* ordered Si0.75Ge0.25S in Cm, no. 8: rVV10 density ρ 2.578 g/cm^3, mean nearest-neighbour (NN) spacing 2.188 Å, unit cell dimension a 6.782 Å, b 8.075 Å, c-axis lattice parameter 6.918 Å, conventional unit-cell parameter β 104.2 degrees
* Be5Ti in P6/mmm, no. 191: DFT-r2SCAN density ρ 2.739 g/cm^3, mean nearest-neighbour (NN) spacing 2.187 Å, unit cell dimension a 4.370 Å, c-axis lattice parameter 3.407 Å, avg. NN distance at the Ti site (18 neighbors) 2.688 Å
* MgRhCu2 in I-4m2: DFT-r2SCAN density ρ 7.944 g/cm^3, mean nearest-neighbour (NN) spacing 2.632 Å, unit cell dimension a 3.844 Å, c-axis lattice parameter 7.196 Å, avg. NN distance at the Rh site (12 neighbors) 2.661 Å
* HfSe6Zr2 in R-3, no. 148: r²SCAN+D3(BJ) density ρ 6.059 g/cm^3, mean nearest-neighbour (NN) spacing 2.672 Å, unit cell dimension a 6.536 Å, c-axis lattice parameter 18.55 Å, average distance d_avg from Zr to the 6 nearest atoms 2.689 Å
* BaCoNPdSr in Imma, no. 74: DFT-r2SCAN density ρ 6.241 g/cm^3, mean nearest-neighbour (NN) spacing 2.465 Å, unit cell dimension a 6.975 Å, b 7.826 Å, c-axis lattice parameter 7.883 Å, average distance d_avg from Sr to the 2 nearest atoms 2.715 Å
* AgInMgS3 in Cm, no. 8: DFT-r2SCAN density ρ 3.962 g/cm^3, mean nearest-neighbour (NN) spacing 2.455 Å, unit cell dimension a 13.52 Å, b 4.055 Å, c-axis lattice parameter 5.802 Å, conventional unit-cell parameter β 115.2 degrees
* As2Cu2EuSr in P-3m1, no. 164: DFT-PBEsol density ρ 6.860 g/cm^3, mean nearest-neighbour (NN) spacing 2.661 Å, unit cell dimension a 4.170 Å, c-axis lattice parameter 8.303 Å, avg. NN distance at the Eu site (12 neighbors) 3.118 Å
* AuNiSrZn in R3m, no. 160: DFT-r2SCAN density ρ 7.811 g/cm^3, mean nearest-neighbour (NN) spacing 2.649 Å, unit cell dimension a 4.378 Å, c-axis lattice parameter 15.70 Å, avg. NN distance at the Au site (6 neighbors) 2.560 Å
* AuBr3Na4 in Cmmm, no. 65: DFT-HSE06 density ρ 4.026 g/cm^3, mean nearest-neighbour (NN) spacing 2.992 Å, unit cell dimension a 8.543 Å, b 12.06 Å, c-axis lattice parameter 4.231 Å, avg. NN distance at the Na site (6 neighbors) 3.010 Å
* AlAu in P6/mmm, no. 191: DFT-r2SCAN density ρ 9.659 g/cm^3, mean nearest-neighbour (NN) spacing 2.702 Å, unit cell dimension a 5.566 Å, c-axis lattice parameter 4.306 Å, avg. NN distance at the Au site (10 neighbors) 2.744 Å; vs observed: AlAu (monoclinic B31, P21/m): density = 10.7 g/cm³
* Ca2MgSe3 in Cc: DFT-r2SCAN density ρ 2.954 g/cm^3, mean nearest-neighbour (NN) spacing 2.667 Å, unit cell dimension a 7.736 Å, b 13.61 Å, c-axis lattice parameter 7.660 Å, conventional unit-cell parameter β 107.9 degrees
* BiInSe2 in R3m, no. 160: DFT-r2SCAN density ρ 6.605 g/cm^3, mean nearest-neighbour (NN) spacing 2.959 Å, unit cell dimension a 4.190 Å, c-axis lattice parameter 23.89 Å, avg. NN distance at the Se site (6 neighbors) 3.149 Å